First-principles data

[PET-OMAD-S (machine-learned potential)] strontium arsenide Sr3As2 (space group Immm): formation energy = -1.02 eV per atom [lab value: Sr3As2 (phase not stated): formation enthalpy = -147.3 kcal/mol, or -1.278 eV/atom (298 K)]
[vdW-DF2] SrNiSi2 (space group R-3m), In substituting for Si, 1 in 16: density of states within about 0.4 eV of the Fermi level = 0.389 states/eV per atom
[DFT (PBEsol)] Pd4CuSn (space group C2/m): formation energy = -0.34 eV per atom
[DFT (r2SCAN)] Ti5VC3N3 (space group Pm): lattice constant a = 4.247 Å, lattice constant b = 4.244 Å, lattice constant c = 6.745 Å
[DFT (PBEsol)] intermetallic CrCu8(1 0 0) surface (space group I4/mmm), d_slab = 7.6 Å: net magnetic moment = 0.41 μB per atom
[PET-OMAD-S (machine-learned potential)] intermetallic LaPtAuGa2 (space group P4/nmm): bulk modulus = 106 GPa
[hybrid DFT (HSE06)] intermetallic Ti6CoCu(1 0 0) surface (space group I4/mmm), d_slab = 6.3 Å: density of states within about 0.2 eV of the Fermi level = 0.750 states/eV per atom
[hybrid DFT (HSE06)] francium aluminum antimonide Fr2AlSb2 (space group C2/c), Cd_Al, on 1 of 6 sublattice sites (remark: doubtful: the average over energy may be far from the value at the Fermi level itself, and can even change the other way): density of states within about 0.4 eV of the Fermi level = 0.537 states/eV per atom
[PET-OMAD-S (machine-learned potential)] NiBa2SbO6 (space group Fm-3m): longitudinal speed of sound in a polycrystal = 5.954 km/s, transverse speed of sound in a polycrystal = 3.393 km/s, elastic Debye temperature = 479.5 K
[DFT (r2SCAN)] copper platinum antimonide CuPtSb (space group Cmce), (1 1 0) surface plane, d_slab = 9.8 Å: density of states within about 0.2 eV of the Fermi level = 0.416 states/eV per atom
[DFT (PBEsol)] Ru2CoAg (space group P3m1), (11-20) surface, 6.7 Å film: density of states within about 0.2 eV of the Fermi level = 1.159 states/eV per atom, spin polarisation near the Fermi level = -10.33 %, largest spin moment on one atom = 1.710 μB
[DFT (LDA)] intermetallic TiIrAu, thin film exposing the (100) face, ≈13-Å-thick layer with the outermost Au substituted by Cu, indices in the ordered crystal's lattice basis: computed band gap = 0.00 eV
[DFT (PBEsol)] pyrite PdN2 (space group Pa-3), (001) surface, 12.1 Å film: mean distance to the nearest neighbour = 1.493 Å, distance between the film's outermost nuclei = 11.91 Å, shortest distance between two atoms = 1.217 Å
[hybrid DFT (HSE06)] intermetallic YNb2Ru3 (space group P4/mmm): density of states within about 0.4 eV of the Fermi level = 0.519 states/eV per atom
[hybrid DFT (HSE06)] Sr6SeTe5(0 1 0) surface (space group C2/m), d_slab = 13.9 Å: surface energy = 0.58 J/m²
[DFT (PBEsol)] BaSr2RhO5 (space group Immm), (100) surface, 5.7 Å film: work function = 3.28 eV
[DFT (PBEsol)] SiO2 (space group P1), Pd_Si (site 2 of 4), on 1 of 8 sublattice sites: substitution energy = 10.45 eV
[SevenNet-l3i5 (machine-learned potential)] intermetallic La2Rh2Pd(1 0 0) surface (space group P4/mbm), d_slab = 11.0 Å: surface energy = 0.79 J/m²
[DFT (r2SCAN)] ZrHfPbBaO6 (space group Cm) (remark: doubtful: the cell and its end members may not have kept one structure): energy of mixing from BaPbHf2O6 and BaPbZr2O6 in the Imm2 structure = -0.002 meV/atom
[CAM-B3LYP] SrAl2Te4 (space group I422), neutral Al vacancy, 28-atom cell (remark: doubtful): computed widest gap near the Fermi level = 2.223 eV
[DFT (PBEsol)] barium silver gallium germanide BaAg2GaGe (space group P4/nmm), (1 0 0) surface plane, d_slab = 9.1 Å: work function = 3.62 eV
[DFT (r2SCAN)] Co(11-20) surface (space group P6/mmm), d_slab = 9.7 Å (remark: doubtful: it includes the strain energy of another functional's geometry): surface energy = 2.28 J/m² [lab value: Co (phase not stated): mean surface energy = 2.282 J/m² (high temperature, printed temperature unit doubtful)]
[DFT (PBEsol)] intermetallic Ta3Mo, thin film exposing the (100) face, approximately 9 Å thick, {110} in cubic notation, with chromium replacing the outermost molybdenum: mean distance to the nearest neighbour = 2.632 Å, height between the outermost atoms = 6.632 Å, distance from a replaced site to the nearest atom of the rest of the film = 2.525 Å
[DFT (r2SCAN)] intermetallic Nb2CuSn (space group P4/mmm), V_Nb^0, supercell size: 32 atoms: density of states within about 0.4 eV of the Fermi level = 0.506 states/eV per atom